Calculated properties

Calculations on a potassium-for-rubidium substitution in CsRbBr2F2 (I4mm) (substitution level 1/5) with mBEEF (remark: doubtful: it includes the strain energy of another functional's geometry) yield an energy of substitution of 0.07 eV. Calculations on a silicon-for-indium substitution in La4InGa2 (R-3m) (substitution level 1/4) with DFT-HSE06 yield an energy of substitution of -0.18 eV. Calculations on a calcium-for-yttrium substitution in Y2IrNi (Fm-3m) (substitution level 1/16) with DFT-HSE06 (remark: doubtful: it includes the strain energy of another functional's geometry) yield an energy of substitution of 1.02 eV. With DFT-HSE06, we obtain for a palladium-for-cobalt substitution in Ta2Co (I4/mcm) (substitution level 1/8) an energy of substitution of -0.38 eV. Calculations on a zinc-for-indium substitution in InAlBi2 (I-42d) (substitution level 1/8) with DFT-HSE06 (remark: doubtful: it includes the strain energy of another functional's geometry) yield an energy of substitution of 0.59 eV. Calculations on a silicon-for-germanium substitution (9-fold site) in Zr5Ge3 (Fmmm) (substitution level 1/12) with DFT-HSE06 yield an energy of substitution of -0.15 eV. With DFT-r2SCAN, we obtain for a bromine-for-selenium substitution in KCuSe (P63/mmc) (substitution level 1/8) an energy of substitution of 1.45 eV. With optPBE-vdW, we obtain for a phosphorus-for-sulfur substitution (next to 3 W) in WMoS2Te2 (P21/m) (substitution level 1/8) an energy of substitution of 1.43 eV.